Simulation summary

With HSE06+D3(BJ), we obtain for In$_{2}$Se$_{2}$S$_{3}$ (C2/m) (remark: doubtful: it includes the strain energy of another functional's geometry) an energy of mixing from In2Se5 and In2S5 in the C2/m structure of -3.266 meV/atom. Calculations on In$_{2}$SeS$_{4}$ (C2/m) with MS-PBEl (remark: doubtful: it includes the strain energy of another functional's geometry) yield an energy of mixing from In2Se5 and In2S5 in the C2/m structure of -80.78 meV/atom.